Simulation summary

SnAuAgO2 (C2/c, no. 15); MACE-MPA-0 (machine-learned potential); bulk modulus: 35 GPa